- InGa3P3As (Amm2), under uniaxial strain of -1% in the [001] direction: GFN1-xTB (tight binding) lowest zone-centre optic mode frequency (negative when imaginary) 49.24 cm^-1
- Al4As3Bi (P-43m): DFT (PBEsol) Poisson's ratio νH in the Hill approximation 0.271, longitudinal acoustic velocity (polycrystalline average) 4.901 km s⁻¹, transverse sound velocity vt of the polycrystalline aggregate 2.745 km s⁻¹, ΘD (elastic) 311.3 K